DFT results

Crystal, Space group, Case, Functional, Remark, Result, expt.
Nb₃Ta₄V, P4/mmm, -, r²SCAN, -, density of states within about 0.2 eV of the Fermi energy 1.437 states/eV per atom, -
ZrTiVS6, P3m1, on the lattice of ZrTiSnS6, rVV10, -, lowest zone-center optical phonon frequency (negative if imaginary) -191.2 cm-1, -
CoNi₂, I4/mmm, (001) plane strained biaxially by -1%, EAM (force field), -, strain energy 1.597 meV per atom; direction-averaged in-plane stress σip (positive for tension) -2.198 GPa, -
HfMoN, P4/nmm, -, HSE06, -, computed Eg 0.00 eV, -
scheelite-type strontium molybdate(VI), I4₁/a, (001) plane strained biaxially by -0.75%, HSE06, -, computed lowest direct bandgap 5.270 eV, -
NiPtV, P6̄m2, -, r²SCAN, without LO-TO splitting, highest phonon wavenumber at q = 0 (without LO–TO splitting) 282 cm-1, -
Ag₃NaSe₄Zr, P4̄3m, (111) plane strained biaxially by +1%, r²SCAN, without LO-TO splitting, highest phonon wavenumber at q = 0 (without LO–TO splitting) 268 cm-1, -
LiRuF6, P312, +2% biaxial strain in the (11-20) plane, r2SCAN+D3(BJ), -, V/N 11.9 Å³/atom, -
Cu3Au-type Pt₃Sn, -, (001) plane strained biaxially by +2%, r²SCAN, without LO-TO splitting, highest phonon wavenumber at q = 0 (without LO–TO splitting) 170 cm-1, -
AuGaMg₂Pt, C2/c, -, HSEsol, -, V/N 17.8 Å³/atom, -
MgHg2S3, Cc, +2.4% uniaxial strain along [010], MACE-MPA-0 (machine-learned potential), without LO-TO splitting, highest phonon wavenumber at q = 0 (without LO–TO splitting) 307 cm-1, -
Cs₂H₆InNa, Fm3̄m, P = 4.5 GPa, LDA, -, computed Eg 0.56 eV, -
Cl₄I₂Rb₂S, I4/mmm, -, r2SCAN+D4, -, V/N 31.5 Å³/atom, -
Mo₂S₅TeW, P3m1, "(0001) plane strained biaxially by +1%, remaining dimensions unchanged", rVV10, -, lowest zone-center optical phonon frequency (negative if imaginary) 20.64 cm-1, -
K3RbAu2Sb2, Pm, -, HISS, -, electron band mass 0.35 m0, -
magnesium metasilicate post-perovskite, -, uniaxial [010] strain of +2%, r2SCAN+D4, -, low-frequency dielectric constant 14.6, "unstrained MgSiO3 (enstatite, Pbca): static permittivity = 8.23 (natural mineral)"
calcium nickel nitride (CaNiN), P4₂/mmc, -, HSE06, -, density of states within about 0.2 eV of the Fermi energy 0.355 states/eV per atom, -
Au₂CrO₂, P3̄m1, (0001) plane strained biaxially by -1%, HSE06, doubtful, density of states within about 0.2 eV of the Fermi energy 0.241 states/eV per atom, -
VCuAu2, I-4m2, -, PBEsol, not the ground state; without LO-TO splitting, highest phonon wavenumber at q = 0 (without LO–TO splitting) 205 cm-1, -
NbTi₂, I4/mmm, -, PBEsol, -, "density of states within about 0.2 eV of the Fermi energy 1.633 states/eV per atom; average Fermi velocity 2.810 10⁵ m/s; Drude ħω_p (rms average over x, y and z) 5.136 eV; free-carrier plasma energy in the ab plane 5.044 eV; intraband plasma frequency ωp (E ∥ c) 5.314 eV; (ρλ)_avg over directions 6.603 10⁻¹⁶ Ω m²", -
Al₄CuIr, I422, -, PBEsol, -, bulk modulus B 138 GPa, -
Ru3Ga, Fm-3m, on the lattice of Fe3Ga, r²SCAN, -, lowest zone-center optical phonon frequency (negative if imaginary) 251.8 cm-1, -
In3AsSeS, C2, -, HSE06, -, computed Eg 0.00 eV, -
CsIrS₂, R3m, -, RPA@r2SCAN, -, E_form -0.85 eV/atom, -